{"formula": "ordered PbSe₀.₄Te₀.₆", "sg": "I4/mmm, #139", "xc": "HSE", "cell length a [angstrom]": 4.524, "unit-cell parameter c [angstrom]": 31.85, "crystallographic density D_x [g cm⁻³]": 8.031, "avg. NN distance r_NN [angstrom]": 3.115, "shortest interatomic distance d_min [angstrom]": 3.035}
{"formula": "intermetallic Pt₄Cd₃Al", "sg": "Fmmm, #69", "xc": "r²SCAN", "cell length a [angstrom]": 5.903, "cell length b [angstrom]": 5.906, "unit-cell parameter c [angstrom]": 15.02, "crystallographic density D_x [g cm⁻³]": 14.52, "avg. NN distance r_NN [angstrom]": 2.764, "average bond length from Cd to its 12 closest atoms [angstrom]": 2.875}